DFT-r2SCAN run on Ti6Al7 (space group R-3m), neutral Ti vacancy (16-fold site), 52-atom cell, Ti-rich finished: formation energy = 2.78 eV